Calculated properties

Within optPBE-vdW, ordered Ge0.375Si0.625 in No. 160 (+1.6% [0001] uniaxial strain) is found to have an energy relative to the unstrained cell of 2.653 meV/atom and a uniaxial stress, positive in tension of 2.483 GPa.

Within BLYP, ordered MgS0.25Se0.75 in No. 221 (+1.6% [110] uniaxial strain) is found to have an energy relative to the unstrained cell of 1.762 meV/atom and a uniaxial stress, positive in tension of 1.635 GPa.

MgHg5Se4Te2 in No. 156 (-2% equibiaxial strain in (0001)) was studied in r2SCAN, where its energy relative to the unstrained cell equals 6.108 meV/atom and its mean in-plane stress, positive in tension equals -1.586 GPa.

AgGaTe2 in No. 122 (-0.75% [110] uniaxial strain) was studied in PBEsol, where its energy relative to the unstrained cell equals 0.272 meV/atom and its uniaxial stress, positive in tension equals -0.390 GPa.